DFT results

According to PBE+U, Ag1 F7 Fe1 Zr1 (space group Cmcm, #63) has a largest spin moment on one atom of 3.790 μB.
At the HSE06 level, Bi2CoNiO6 (space group P4mm) shows a largest spin moment on one atom of 1.157 μB.
At the PBEsol level, Cr3 Li1 O8 (space group Pnnm, #58) (under uniaxial strain of +1% in the [001] direction) (remark: not the ground state) shows a largest spin moment on one atom of 2.084 μB, an energy relative to the unstrained cell of 0.596 meV/atom and a uniaxial stress, positive in tension of 1.700 GPa.
According to HSEsol, CuLi2Sb (space group Fm-3m) (on the lattice of NaLi2Sb) has a largest spin moment on one atom of 0.000 μB.
According to HSE06, antiperovskite Co3InN has a largest spin moment on one atom of 1.112 μB.
At the r2SCAN level, Ba1 O8 P2 V1 (space group C2/c, #15) shows a largest spin moment on one atom of 1.020 μB.
At the PBE+U level, F6 Na1 Ni1 Sr1 (space group P-31c, #163) shows a largest spin moment on one atom of 2.340 μB.
According to HSE03, Ba2MnHgS4 (space group P4/mmm) (spins alternating (110) planes) has a largest spin moment on one atom of 4.164 μB.
At the PBE+U level, Ba3 F1 O4 V1 (space group I4/mcm, #140) shows a largest spin moment on one atom of 1.820 μB.
According to LDA, Bi2FeAlO6 (space group Pmm2) (remark: not the ground state) has a largest spin moment on one atom of 4.057 μB.
At the PBEsol level, F3 Li1 V1 (space group P63/mmc, #194) (keeping the LiTaF3 lattice) shows a largest spin moment on one atom of 2.241 μB.
At the PBE level, Co5 Ga2 Ge3 Ta2 (space group Cmcm, #63) shows a largest spin moment on one atom of 0.000 μB.